compound, symmetry, method, result, expt.
orthorhombic As16Ga2In12LiMgMn, Fmm2, r2SCAN+rVV10, cell volume per atom 26.3 A^3/atom, -
Ca2Al2Ge2Te, P3m1, r2SCANh, magnetic moment 0.00 μB per atom, -
ZnO, Pmmn, DD-r2SCANH with spin-orbit coupling, calculated energy gap 3.37 eV, "ZnO (wurtzite, P63mc): band gap = 3.37 eV"
rhombohedral Ag4Se16Sn7, R-3m, r2SCAN+rVV10, modulus of elasticity in shear 15 GPa; Young's modulus 39 GPa, -